CdZn4S5 in R3m (+2.4% biaxial strain in the (0001) plane, other dimensions held) was studied in PBEsol, where its strain energy E_s equals 10.86 meV/atom and its ⟨σ_∥⟩ (tension positive) equals 3.668 GPa.

ordered Sn0.5Ge0.5N in No. 46 ((001) biaxial strain, ε = +0.5%) was studied in PBEsol, where its volume per atom equals 13.9 Å³ per atom.